Computed values

With GW (G0W0@r²SCAN), we obtain for K2Na2SnO4 in C2/m (in the K2Na2PbO4 lattice) a calculated min. direct gap of 2.773 eV.
Calculations on TiRuIrGa in F-43m with HSE06 hybrid DFT yield a calculated min. direct gap of 0.606 eV.
Calculations on Cs3Rb2LiSb2 in R-3m with evGW@r²SCAN yield a calculated min. direct gap of 2.386 eV.
Calculations on HgCl2 in P3m1 with HSE06 hybrid DFT yield a calculated min. direct gap of 3.338 eV. As measured, HgCl2 (Pnma) has a band gap of 4.4 eV.